Simulation summary

A neutral Fe-on-Mn antisite in HfZrMnFe (F-43m) (32-atom cell, from the pure elements) was studied in DFT-r2SCAN (remark: doubtful: it includes the strain energy of another functional's geometry), where its defect formation energy equals -0.42 eV.
Within DFT-HSE06, Li7Mg5Ni4Ag2 (Cm, #8) is found to have a calculated band gap of 0.00 eV.
Within DFT-PBEsol, In4SiGeS2Te4 (Amm2, #38) is found to have an energy of formation of -0.19 eV/atom.
the YZr5In6 (001) surface (Immm, #71) (6.7 Å film) was studied in DFT-PBEsol, where its calculated band gap equals 0.00 eV.
Within r2SCAN+D3(BJ)-ATM, the (100) surface of Mg2CdZnO4 (I-42m) (4.7 Å film) is found to have an electron affinity of 5.75 eV.
Within MACE-MPA-0 (machine-learned potential), substitutional La on the Ba site (La_Ba) in Ba2Pd3AuIn4 (C222, #21) (1 in 6) is found to have a substitution energy of -0.13 eV.
Sn2Ge9Si (P3m1, #156) was studied in HISS, where its calculated widest gap near the Fermi level equals 0.300 eV and its calculated gap between filled and empty levels equals 0.300 eV.
Within DFT (LDA), the (11-20) surface of MgB (R-3m) (7.8 Å film) is found to have a work function of 4.15 eV.
Within PBEsol+DMFT, PtNi2 (I41/amd) is found to have a largest lasting moment of a d shell in the paramagnet of 0.315 μB, a largest instantaneous moment of a d shell of 1.056 μB and a mass enhancement of the quasiparticles of 1.880.
The (11-20) surface of NbAuAl (P-6m2) (10.9 Å film) was studied in DFT (LDA), where its density of states within about 0.2 eV of the Fermi level equals 0.708 states/eV per atom.
Within DFT-HSE06, a neutral missing Y atom (V_Y) (next to 2 Pd and 2 Se) in Y7Pd2Se2 (Imm2, #44) (33-atom cell) is found to have a density of states within about 0.4 eV of the Fermi level of 0.651 states/eV per atom.
HfFeIr2Ni2Ga2 (P-4m2, #115) was studied in PBEsol+DMFT, where its largest lasting moment of a d shell in the paramagnet equals 2.300 μB and its largest instantaneous moment of a d shell equals 2.566 μB.
Within DFT-r2SCAN, a neutral missing Ba atom (V_Ba) (14-fold site) in Ba3In3Ga2 (P63/mmc, #194) (32-atom cell) is found to have a density of states within about 0.4 eV of the Fermi level of 0.499 states/eV per atom.
A sheet of V2Sn2S3Se5 (Cm) (2 layers) was studied in HSE12s, where its largest spin moment on one atom equals 1.645 μB.
the NiAl6 (10-10) surface (R-3, #148) (10.5 Å film) was studied in DFT (LDA) (remark: doubtful: it includes the strain energy of another functional's geometry), where its surface energy equals 1.12 J/m2.
Within DFT-r2SCAN, C substituting for N (site 1 of 4) in GaAl4BN6 (P3) (1 in 18) is found to have a net spin moment of the cell of 1 μB and a largest spin moment on one atom of 0.333 μB.
Within DFT-HSE06, substitutional Ga on the B site (Ga_B) in Sc2Rh5B2Si (P4/mbm, #127) (1 in 8) is found to have a substitution energy of 1.03 eV.
Br substituting for Se (site 2 of 2) in Zn4SSe3 (I-42m) (1 in 12) was studied in DFT-PBEsol, where its substitution energy equals 1.37 eV.
the Ti4CoPd (101) surface (P4/mmm, #123) (11.4 Å film) was studied in DFT-PBEsol, where its density of states within about 0.2 eV of the Fermi level equals 0.986 states/eV per atom and its largest spin moment on one atom equals 0.000 μB.
Substitutional Mo on the Nb site (Mo_Nb) (site 3 of 3) in Nb5V (C2/m, #12) (1 in 20) was studied in MS-PBEl, where its density of states within about 0.4 eV of the Fermi level equals 1.367 states/eV per atom.
Within rev-vdW-DF2, HfNb4N5 (I4/m, #87) is found to have a density of states within about 0.2 eV of the Fermi level of 0.319 states/eV per atom.
Within DFT-r2SCAN, K substituting for Eu in EuPt4In (F-43m) (1 in 4) is found to have a density of states within about 0.4 eV of the Fermi level of 1.177 states/eV per atom, a spin polarisation near the Fermi level of 68.81 %, a net spin moment of the cell of 19.94 μB and a largest spin moment on one atom of 6.362 μB.
Within r2SCAN+D3(BJ), ordered HfSe1.25Te0.75 (Pm, #6) is found to have a lattice constant a of 6.531 Å, a lattice constant b of 7.673 Å, a lattice constant c of 6.630 Å, a density of 7.458 g/cm³, a mean distance to the nearest neighbour of 2.718 Å and a β of the conventional cell of 91.79 °.
A 2D sheet of Hf4PtS10 (C2/m, #12) (2 layers) was studied in HSE06+D3(BJ), where its calculated smallest direct gap equals 2.063 eV.